Computed values

| compound | case | method | remark | integrated IR absorption intensity per cell, polarised along the surface normal [km/mol] |
|---|---|---|---|---|
| SiO2(101) (α-cristobalite, 4.9 single silanols/nm²) | band of the antisymmetric Mo-C stretch of C bonded to Mo and O (mixed with the skeletal bend at C bonded to Mo and O; skeletal bend at Mo bonded to five C and O; 3 modes per cell) at the reacting site after the step Mo(CO)6 → Mo(CO)5* + CO, 1.6 nm² cell | r²SCAN+rVV10 | not checked against measurements; the product may have lower forms; less sure, as it couples to atoms that were held | 2.2 |